| Formula | Symmetry | System | Functional | Remark | Surface energy [J/m2] |
|---|---|---|---|---|---|
| Pb8Zr4Ti3GeO24 | I4mm, tetragonal | (105) surface | r²SCAN | - | 0.95 |
| V2Ru | I4/mmm, tetragonal | (001) surface | r²SCAN | - | 3.22 |
| dinickel nitride (Ni2N) | P4/mmm, tetragonal | (110) surface, no spin | r²SCAN | - | 1.14 |
| Si5O(PO4)6 | R-3 | (10-14) surface | r²SCAN | perhaps lowered by a distortion | 1.51 |
| V2Cr3Si3 | Ibam, orthorhombic | (301) surface | r²SCAN | - | 2.22 |
| Zr5Pb3Te | P63/mcm | (10-12) surface | r²SCAN | - | 1.04 |
| AlGeP | Imm2, orthorhombic | (100) surface, another cut | r2SCAN+rVV10 | may be polar | 1.09 |
| zinc tin antimonide (ZnSnSb2) | I-42d, tetragonal | (211) surface | r²SCAN | - | 0.54 |
| Zr2FeNiSb2 | R3m, rhombohedral | (01-12) surface, no spin | r²SCAN | may be polar | 1.79 |
| LaC2IO6 | C2/c, monoclinic | (22-1) surface | r2SCAN+rVV10 | - | 0.53 |
| Hf4AlP | I422 | (332) surface | r2SCAN+rVV10 | - | 2.40 |
| Ru3Si | P4/mmm, tetragonal | (101) surface | r²SCAN | - | 2.56 |
| Ca2NbO4 | Pbam, orthorhombic | (111) surface | r2SCAN+rVV10 | - | 1.14 |
| spinel magnesium thioaluminate | - | (100) surface | r²SCAN | - | 0.52 |
| Rh3Te2 | Cmcm, orthorhombic | (021) surface | r2SCAN+rVV10 | - | 1.19 |
| TeSeO4 | Ima2, orthorhombic | (001) surface | r²SCAN | - | 0.41 |